DFT results

Q: What does r2SCAN meta-GGA give for PuPt (R3̄m) (remark: not the ground state)?
A: The density of states within about 0.2 eV of the Fermi level is 1.055 states/eV per atom, the mean Fermi velocity is 4.103 10⁵ m/s, the spin polarisation near the Fermi level is 22.93 %, the largest spin moment on one atom is 5.099 μB and the energy relative to the Cmcm structure is 645.2 meV/atom.

Q: What does DFT (PBEsol) give for CdZrO3 (Pnma)?
A: The bulk modulus is 179 GPa.

Q: What does PET-OMat-S (machine-learned potential) give for Mg₂AuZn₃ (R3̄m)?
A: The bulk modulus is 74 GPa.

Q: What does RPA@r2SCAN give for TlHBr₂ (I4/mcm)?
A: The formation energy is -0.7 eV per atom.